α-cristobalite SiO$_2$(101) slab with 4.9 single Si–OH groups per square nanometer of surface, reaction O-GeCl3* + H2O → O-GeCl2(OH)* + HCl (co-reactant's ligand exchange; following O-H* + GeCl4 → O-GeCl3* + HCl; the grafted Ge is bonded to one O of the surface), calculated in a cell of 1.63 square nanometers by rev-vdW-DF2//r2SCAN+rVV10 (remark: not checked against measurements) -> adsorption energy E$_{ads}$ of the reactant (negative = exothermic) -0.69 eV, overall reaction energy ΔE (isolated reactants → isolated products) 0.08 eV, energy of the adsorbed products relative to the separated reactants, prior to desorption -0.37 eV, desorption energy of the gas-phase product 0.45 eV